Within DFT (PBEsol), a gallium dopant on an arsenic site (GaAs) in Ti2As [Pnma] (1 in 8) is found to have a density of states within about 0.4 eV of the Fermi energy of 0.906 states/eV per atom.